DFT results

1. (10-10) alpha-scandium surface, 14.4 Å film: r2SCAN+rVV10 (remark: doubtful: it includes the strain energy of another functional's geometry) surface energy γ 1.40 J m⁻²
2. (001) anatase hafnia surface, 10.6 Å film: r²SCAN (remark: doubtful: it includes the strain energy of another functional's geometry) surface energy γ 1.50 J m⁻²
3. (110) InAl2N3 surface (#36), 14.7 Å film: PBE surface energy γ 1.78 J m⁻²
4. AlN (aluminum nitride), (11-20)-oriented surface, 9.4 Å film: LDA (remark: doubtful: it includes the strain energy of another functional's geometry) surface energy γ 2.52 J m⁻²
5. Ti (titanium) (#225), (110)-oriented surface, 8.6 Å film: PBE (remark: doubtful: it includes the strain energy of another functional's geometry) surface energy γ 1.85 J m⁻² [measured: Ti (P63/mmc): mean surface energy 1.7 J/m²]
6. (11-20) GaAlN2 surface (#156), 7.9 Å film: PBE+D4 (remark: doubtful: it includes the strain energy of another functional's geometry) surface energy γ 2.43 J m⁻²
7. (001) Mg2ZnO3 surface (#71), 4.5 Å film: PBE surface energy γ 2.16 J m⁻²
8. (11-20) MgZnSSe surface (#156), 6.1 Å film: PBEsol+D3(BJ) (remark: doubtful: it includes the strain energy of another functional's geometry) surface energy γ 0.78 J m⁻²
9. (10-11) NiAl4 surface (#166), 9.8 Å film: PBE surface energy γ 1.07 J m⁻²
10. (110) NaBi surface (#123), 12.0 Å film: PBEsol surface energy γ 0.36 J m⁻²
11. SiWN2 (P3m1), (11-20) surface, 5.8 Å film: PBE surface energy γ 1.89 J m⁻²
12. (11-20) O3-sodium cobalt oxide surface, 8.7 Å film: LDA (remark: doubtful: it includes the strain energy of another functional's geometry) surface energy γ 2.04 J m⁻²
13. (10-10) RuNi surface (#166), 5.2 Å film: SevenNet-0 (machine-learned potential) surface energy γ 2.43 J m⁻²
14. HfTiC2 (P4/mmm), (110) surface, 8.9 Å film: LDA (remark: doubtful: it includes the strain energy of another functional's geometry) surface energy γ 2.01 J m⁻²
15. WC-type NbN (P-6m2), (11-20) surface, 7.3 Å film: PBE (remark: doubtful: it includes the strain energy of another functional's geometry) surface energy γ 2.89 J m⁻²
16. (100) TiPtSi2 surface (#31), 8.0 Å film: RPBE (remark: doubtful: it includes the strain energy of another functional's geometry) surface energy γ 0.83 J m⁻²
17. (110) Fe2CoNi surface (#123), 4.1 Å film: PBE surface energy γ 1.89 J m⁻²
18. (010) MgZnO2 surface (#65), 7.9 Å film: PBE surface energy γ 3.04 J m⁻²
19. (001) rutile germania surface (#136), 4.4 Å film: PBE+D3 (remark: doubtful: it includes the strain energy of another functional's geometry) surface energy γ 2.32 J m⁻²
20. (001) Hf3C2N surface (#139), 6.9 Å film: PBE (remark: doubtful: it includes the strain energy of another functional's geometry) surface energy γ 1.84 J m⁻²
21. (010) In3GaAs4 surface (#8), 8.5 Å film: PET-OMAD-S (machine-learned potential) surface energy γ 0.52 J m⁻²
22. (100) Ga3As2Sb surface (#44), 4.1 Å film: PBEsol surface energy γ 0.51 J m⁻²
23. MoGeSi (I4mm), (110) surface, 9.1 Å film: MACE-MPA-0 (machine-learned potential) surface energy γ 1.55 J m⁻²
24. (100) Na4ZrCO6 surface (#5), 9.3 Å film: PBE surface energy γ 0.46 J m⁻²